Calculated properties

Q: What does RPBE give for the Ti-terminated rock-salt TiN(111) / C54 TiSi2(001) junction (listed from the bottom up, matched at 7:3 surface cells, strained by up to 2.3%, each crystal's close-packed rows turned from the last one's by 18°, with a the shortest axis and c the longest) (remark: the same calculation in r2SCAN missed its lab check; an idealized interface)?
A: The work of adhesion (between the lower TiN and the upper TiSi2) is 3.36 J/m².